{"compound": "AlTaO4", "space_group": "C2/m", "method": "r2SCAN", "enthalpy of formation [eV atom⁻¹]": -3.20}
{"compound": "BO4V2", "space_group": "#44", "method": "PBE", "D_calc [g/cc]": 5.05, "decomposition energy ΔE_d (compound minus competing phases) [meV atom⁻¹]": 67, "cohesion energy [eV atom⁻¹]": 6.39, "electronic density of states at the Fermi level N(E_F) [per eV per atom]": 0.17}